Q: What does r²SCAN give for Ba$_2$WO$_5$ (Pnma, No. 62) (strained +2.25% in shear between [001] and [100]) (remark: doubtful)?
A: The m$_e$* is 1.29 m0.

Task: estimate the GGA-PBEsol result for ordered MgSnTe$_{0.25}$S$_{0.25}$Se$_{1.5}$ (Cm, No. 8).
Answer: m$_e$* 0.25 m0

Q: What does GGA-PBEsol give for In2AlN3 (P3m1) (+1.5% uniaxial strain along [0001], other dimensions held) (remark: doubtful: the gap is so narrow that the bands may be inverted)?
A: The m$_e$* is 0.06 m0.

Q: What does SOGGA11 give for C₁₂H₈AgN₅O₃ (C2, monoclinic) (at 4.5 GPa)?
A: The m$_e$* is 2.24 m0.

Q: What does r²SCAN give for K$_2$MnS$_2$ (Ibam, No. 72) (-1.5% strain applied along the [100] axis) (remark: doubtful)?
A: The m$_e$* is 3.28 m0.

Q: What does LMBJ give for SnZrO3 (Amm2)?
A: The m$_e$* is 0.42 m0.

Q: What does r²SCAN give for tetragonal PbTiO$_3$ (strained +2.25% in shear between [110] and [001]) (remark: doubtful)?
A: The m$_e$* is 0.99 m0.

Task: estimate the MS2 result for Sr$_2$MgS$_3$ (P-3m1, No. 164).
Answer: m$_e$* 0.44 m0

Q: What does AM05 give for SrHfP2O8 (P-3)?
A: The m$_e$* is 0.65 m0.

Q: What does r²SCAN give for HfGe$_2$SiO$_8$ (Cmmm, No. 65)?
A: The m$_e$* is 0.36 m0.

Q: What does LDA give for ordered CdSe$_{0.5}$Te$_{0.5}$ (P-4m2, No. 115) (+1% strain applied along the [100] axis)?
A: The m$_e$* is 0.04 m0.

Q: What does GGA-PBEsol give for Ca$_2$Si$_3$O$_8$ (C2/m, No. 12)?
A: The m$_e$* is 0.48 m0.

Task: estimate the HSE result for Si$_2$CN$_4$ (Aea2, No. 41) (+0.5% strain applied along the [010] axis).
Answer: m$_e$* 0.92 m0

Q: What does LDA give for AgAlS$_2$ (R3m, No. 160)?
A: The m$_e$* is 0.33 m0.

Task: estimate the GGA-PBEsol result for MgGeO$_3$ ilmenite (+1% axial strain along [0001] at fixed cross-section).
Answer: m$_e$* 0.33 m0

Q: What does r²SCAN give for Hg$_3$Be$_2$S$_5$ (R3m, No. 160) (-2% strain applied along the [0001] axis)?
A: The m$_e$* is 0.13 m0.